| Crystal | Symmetry | System | Method | Remark | Result |
|---|---|---|---|---|---|
| methyl-terminated amorphous SiO₂ with residual OH (2.8 Si-CH₃ and 1.4 OH per nm²), a model of SiOCH | - | reaction C2F3O2* + H2 → CF3COOH + H* at a full inhibitor layer of CF3COOH (bound by CF3COOH + OH* → C2O2F3* + H2O; 0.7 per nm²), A = 1.45 nm², P = 10 Pa | transition-state theory on optB88-vdW//r2SCAN+rVV10 | r2SCAN+rVV10 missed its lab check on layers' densities and losses; one patch of a glass that a learned potential made; the slab may have a lower form | log10 of the net rate per site in s⁻¹ at 150 °C, ignoring competing reactions -19.4; log10 of the net rate per site in s⁻¹ at 250 °C, ignoring competing reactions -15.3; log10 of the net rate per site in s⁻¹ at 350 °C, ignoring competing reactions -12.5; log10 of the net rate per site in s⁻¹ at 450 °C, ignoring competing reactions -10.5 |
| IGZO (InGaZnO₄) | P2/m | Sb substituting for Ga (SbGa), Ga and Zn ordered in rows, charge +1, spin 1/2, about Cs symmetry, nucleus: Zn with 4 O at 1.95 to 2.03 Å, 3.25 Å from the atom with the most spin, mean of 2 alike | PBEsol on HSE06 geometries | this charge is never the stable one; the isotropic part lacks core polarization | a_iso(⁶⁷Zn) 8.52 MHz; Zn-67 anisotropic HFCC A_dip (A∥ = A_iso + 2A_dip) 0.16 MHz |